| formula | space group | method | remark | result | measured |
|---|---|---|---|---|---|
| cubic KCl(100)/cubic InAs(100) | - | r²SCAN+rVV10 | - | separation work 0.359 J m⁻²; shortest distance across the interface 2.93 Å; interface dipole (ID) -1.25 eV | - |
| bcc Nb(110)/cubic ZnSe(110) | - | r²SCAN+rVV10 | this method failed a lab check: work of separation | separation work 2.14 J m⁻² | - |
| cubic NaBr(100)/orthorhombic In₄Se₃(010) | - | r²SCAN+rVV10 | - | separation work 0.198 J m⁻²; shortest distance across the interface 2.96 Å; interface dipole (ID) -0.403 eV | - |
| cubic CuCl(110)/tetragonal CuAlS₂(110) interface | - | r²SCAN+rVV10 with HSE06 band edges | - | ΔEv (CuCl relative to CuAlS₂) 0.00898 eV; ΔEc (CuCl relative to CuAlS₂) -0.763 eV | - |
| rhombohedral Al₂O₃(0001)/cubic CaO(100) | - | r²SCAN+rVV10 | - | separation work 1.85 J m⁻²; shortest distance across the interface 1.78 Å; interface dipole (ID) 0.121 eV | - |
| R-3c LaAlO3(10-14) on F-43m GaP(110) | - | r²SCAN+rVV10 | - | separation work 1.62 J m⁻²; shortest distance across the interface 1.95 Å; interface dipole (ID) -1.85 eV | - |
| cubic CaS(100)/rhombohedral NaInSe₂(10-14) interface | - | r²SCAN+rVV10 with HSE06 band edges | - | ΔEv (CaS relative to NaInSe₂) -0.748 eV; ΔEc (CaS relative to NaInSe₂) 0.866 eV | - |
| anti-bixbyite Mg₃P₂(110)/cubic InP(110) | - | r²SCAN+rVV10 | - | separation work 1.65 J m⁻²; shortest distance across the interface 2.48 Å; interface dipole (ID) -0.601 eV | - |
| cubic ScN(100)/triclinic HfZrO₄(001) [baddeleyite (001)] | - | r²SCAN+rVV10 | - | separation work 1.73 J m⁻²; shortest distance across the interface 2.01 Å; interface dipole (ID) -1.73 eV | - |
| cubic BaF₂(111)/trigonal ZrSe₂(0001) interface | - | r²SCAN+rVV10 with HSE06 band edges | - | ΔEv (BaF₂ relative to ZrSe₂) -3.12 eV; ΔEc (BaF₂ relative to ZrSe₂) 4.87 eV | - |
| fcc Au(111)/cubic BaTe(100) | - | r²SCAN+rVV10 | - | shortest distance across the interface 2.83 Å; interface dipole (ID) 1.93 eV | - |
| fcc Pt(110)/tetragonal BaTiO₃(110), coincidence cell 2 | - | r²SCAN+rVV10 | - | shortest distance across the interface 1.99 Å; interface dipole (ID) 1.07 eV | - |
| beta-ZrSi | Cmcm | r2SCAN | - | calculated density 5.62 g/cm3; formation energy ΔEcp relative to the most competing phases -103 meV/atom; cohesion energy 6.16 eV per atom; DOS at the Fermi level 0.24 per eV per atom | ZrSi (B27 orthorhombic, Pnma): density = 5.56 g/cm³ |
| hexagonal V₂AlC(10-10)/tetragonal GeO₂(100) | - | r²SCAN+rVV10 | - | shortest distance across the interface 1.76 Å; interface dipole (ID) -1.40 eV | - |
| junction between BaSnO₃ and PbTiO₃, strained to PrScO₃ (001) | - | a dielectric-dependent hybrid+SOC | this method failed a lab check: barrier for electrons | ΔEc (PbTiO₃ relative to BaSnO₃) 0.402 eV | - |
| rock-salt KF(100)/β-In₂S₃(001) | - | r²SCAN+rVV10 | - | separation work 0.481 J m⁻²; shortest distance across the interface 2.29 Å; interface dipole (ID) -3.33 eV | - |